First-principles data

According to DFT (r2SCAN), triclinic Ga₃AlP₂As₂ (P1) has an a-axis lattice constant of 3.935 Å, a b-axis lattice constant of 6.813 Å and a unit-cell parameter c of 6.814 Å.
According to DFT-PBEsol, trigonal Nb₂WCN₂ (P3m1) has an a-axis lattice constant of 2.923 Å and a unit-cell parameter c of 8.564 Å.
According to DFT-PBEsol, Ni2GeSi (P21/m) has an a-axis lattice constant of 5.232 Å, a b-axis lattice constant of 3.365 Å, a unit-cell parameter c of 5.671 Å, a mass per unit volume of 7.255 g cm⁻³, an average nearest-neighbor distance of 2.292 Å and a lattice angle β of the conventional cell of 90.12 °.
According to DFT-PBEsol, Si substituting for In in chalcopyrite CuInSe2 (I-42d) (25% Si) has an a-axis lattice constant of 5.718 Å, a unit-cell parameter c of 11.47 Å, a mean dopant–neighbour distance over the 4 closest atoms of 2.454 Å and a relative change in volume per atom of -2.282 %.
According to DFT-PBEsol, tetragonal ordered Si₁.₅Ge₀.₅C (I-4m2) has an a-axis lattice constant of 3.261 Å, a unit-cell parameter c of 14.80 Å, a mass per unit volume of 3.817 g cm⁻³, an average nearest-neighbor distance of 1.989 Å and a separation of the closest pair of atoms of 1.920 Å.
According to DFT-PBEsol, S substituting for N in TaNbN (P4/nmm) (1 in 8) has an a-axis lattice constant of 3.171 Å, a unit-cell parameter c of 7.958 Å, a mean dopant–neighbour distance over the 6 closest atoms of 2.413 Å and a relative change in volume per atom of 3.701 %.
At the DFT-PBEsol level, Sb-site Te (Te_Sb) (next to 4 Ga) in orthorhombic Ga₃Al₃P₄Sb₂ (Pmm2) (1 in 4) shows an a-axis lattice constant of 4.028 Å, a b-axis lattice constant of 12.13 Å, a unit-cell parameter c of 5.612 Å, a mean dopant–neighbour distance over the 4 closest atoms of 2.711 Å and a relative change in volume per atom of 0.144 %.
According to DFT (r2SCAN), orthorhombic Ru₁₁Rh (Amm2) has an a-axis lattice constant of 8.530 Å, a b-axis lattice constant of 2.702 Å and a unit-cell parameter c of 14.06 Å.
According to PBE+D3(BJ), rhombohedral ScSbSe₂Te (R3m) has an a-axis lattice constant of 3.979 Å, a unit-cell parameter c of 28.60 Å, a mass per unit volume of 5.745 g cm⁻³, an average nearest-neighbor distance of 2.793 Å and an average interlayer distance d of 9.533 Å.
At the DFT-PBE level, rhombohedral ordered Sn₀.₅Ge₂.₅N₄ (R-3m) shows an a-axis lattice constant of 5.967 Å and a unit-cell parameter c of 14.76 Å.
At the DFT-PBEsol level, In-site Sn (Sn_In) in monoclinic Y₂ScInN₄ (C2/m) (1 in 4) shows an a-axis lattice constant of 10.92 Å, a b-axis lattice constant of 3.334 Å, a unit-cell parameter c of 5.796 Å, a mean dopant–neighbour distance over the 6 closest atoms of 2.293 Å and a relative change in volume per atom of -0.518 %.
According to DFT (r2SCAN), Sn-site In (In_Sn) in chalcopyrite ZnSnP₂ (I-42d) (1 in 8) has an a-axis lattice constant of 5.628 Å, a unit-cell parameter c of 11.38 Å, a mean dopant–neighbour distance over the 4 closest atoms of 2.536 Å and a relative change in volume per atom of -0.169 %.
According to DFT-PBE, trigonal In₂AlPAs₂ (P3m1) has an a-axis lattice constant of 4.206 Å and a unit-cell parameter c of 10.31 Å.
At the DFT-PBEsol level, Al-site Zn (Zn_Al) in tetragonal Ga₃AlSb₂As₂ (P-4m2) (1 in 4) shows an a-axis lattice constant of 4.161 Å, a unit-cell parameter c of 11.88 Å, a mean dopant–neighbour distance over the 4 closest atoms of 2.577 Å and a relative change in volume per atom of -0.562 %.
According to DFT-PBE, In-site Bi (Bi_In) in fluorite-type PtIn₂ (1 in 16) has an a-axis lattice constant of 6.499 Å, a mean dopant–neighbour distance over the 4 closest atoms of 2.863 Å and a relative change in volume per atom of 1.520 %.
At the DFT-PBEsol level, a (010) surface slab of TiGe₂ (about 11 Å thick) shows an a-axis lattice constant of 4.994 Å, a b-axis lattice constant of 8.739 Å, an average nearest-neighbor distance of 2.594 Å and a thickness d from the bottommost to the topmost atom of 9.716 Å.